{"compound": "Si(100)-(2×1), with one Br on each dimer atom", "method": "HSE06//r²SCAN+rVV10", "remark": "a thin slab's edges, which may be those of its other face", "E_VBM vs. vacuum level [eV]": -6.20, "CBM vs. vacuum [eV]": -4.54}
{"compound": "V_O with added F near the a-SiO₂/a-InGaZnO₄ interface (model 2)", "system": "6.6 Å deep in a-InGaZnO₄, measured from interface 1", "method": "DFT (r2SCAN)", "remark": "one site in one model; not checked against measurements", "binding energy (positive if bound) relative to interstitial F 7.0 Å into the amorphous InGaZnO₄, Fermi level at the CBM of amorphous InGaZnO₄ [eV]": 2.62}